{"compound": "Mo6GaSi", "space_group": "Pm-3", "system": "Nb substituting for Mo, 1 in 24", "method": "GGA-PBEsol", "substitution energy [eV]": -0.3}